Simulation summary

When a Fe substitutional on Bi in ferroelectric strontium bismuth tantalate is calculated with HSE06 (remark: this charge state isn't settled), the d_min(Fe–O), q = +5 is 1.72 angstrom, the displacement of Fe from the lattice site in charge state +5 is 0.84 angstrom, the d_min(Fe–O), q = +4 is 1.78 angstrom, the displacement of Fe from the lattice site in charge state +4 is 0.71 angstrom, the d_min(Fe–O), q = 0 is 1.86 angstrom and the displacement of Fe from the lattice site in charge state 0 is 0.50 angstrom.

When Fe at an interstitial site in t-zirconia is calculated with DD-RSH-CAM, the d_min(Fe–O), q = -2 is 2.07 angstrom.